Simulation summary

Formula & Case & Theory & Remark & Result \\
\hline
Cu(111) surface carrying 13.7 adsorbed iodine atoms per nm², with no termination before adsorption & removal of one surface atom as CuI2(g), lateral cell area of 0.66 nm² & RPBE//r2SCAN+rVV10 & not checked against measurements; a rebuilt layer, which a real surface needn't reach; an upper bound; r2SCAN+rVV10's magnetism here may be an artefact & E_rem, lowest value among the sites found, any ligands sourced from the surface 1.01 eV \\
H interstitial in an amorphous Sn-Zn mixed oxide (Sn:Zn = 1:1 by moles of metal) & - & HSE06 (relaxed in HSE06) & a learned potential made the glass; not checked against measurements; only 5 of 18 sites gave a value; in r2SCAN it would probably ionise first at most sites; a larger cell would probably lower r2SCAN's barrier at some sites & std. dev. over sites of the lowest single-hop barrier, H from metal to hydroxyl, charge -1 0.25 eV \\